* La₄NS₃ [I4/mmm]: r2SCAN L* (CIELAB colour) 40, CIELAB a* 27, b* value -14, C* value in CIELAB color space 30
* CuPdMg₂ [P4/mmm]: r2SCAN L* (CIELAB colour) 85, CIELAB a* 7, b* value 0.00, C* value in CIELAB color space 7
* Zn₂Sb [C2/m]: r2SCAN L* (CIELAB colour) 87, CIELAB a* 1, b* value 0.00, C* value in CIELAB color space 2
* In₄Rh₂La₃ [P6̄]: r2SCAN L* (CIELAB colour) 79, CIELAB a* -1, b* value 4, C* value in CIELAB color space 4
* IrTa₂Ti₂ [I4/mmm]: r2SCAN L* (CIELAB colour) 80, CIELAB a* 1, b* value 6, C* value in CIELAB color space 6
* Bi₂Pd₂La [P2₁/m]: r2SCAN+rVV10 L* (CIELAB colour) 76, CIELAB a* -2, b* value 3, C* value in CIELAB color space 4
* Zn₃ZrSc₂ [P4/mmm]: r2SCAN L* (CIELAB colour) 77, CIELAB a* -1, b* value 3, C* value in CIELAB color space 3
* SnInNi₂ [Pmmn]: r2SCAN L* (CIELAB colour) 78, CIELAB a* 6, b* value 5, C* value in CIELAB color space 8
* Mg5Ag4Zn [P4/mmm]: r2SCAN L* (CIELAB colour) 92, CIELAB a* -1, b* value -2, C* value in CIELAB color space 2
* LuPdSn [P-62m]: r2SCAN L* (CIELAB colour) 77, CIELAB a* 5, b* value 9, C* value in CIELAB color space 10
* Cr3S4-type tricobalt tetraselenide: r2SCAN L* (CIELAB colour) 75, CIELAB a* -1, b* value 4, C* value in CIELAB color space 4
* Rh₃SrP₃ [C2/m]: r2SCAN L* (CIELAB colour) 76, CIELAB a* 1, b* value 3, C* value in CIELAB color space 3